We ran r²SCAN + T-matrix and Boltzmann transport on a substitutional bromine impurity at the carbon site (BrC) in 4H-silicon carbide (space group No. 186) (4H polytype, hexagonal (h) C site, charge +3, no free-carrier scattering, 1e20 defects/cm³, averaged over directions) (remark: this method missed its lab check on dopants that give free carriers; the defect's scattering is probably a little low) and found that its phonon thermal conductivity at 300 K with defect-induced force-constant changes but no mass difference is 268 W m⁻¹ K⁻¹.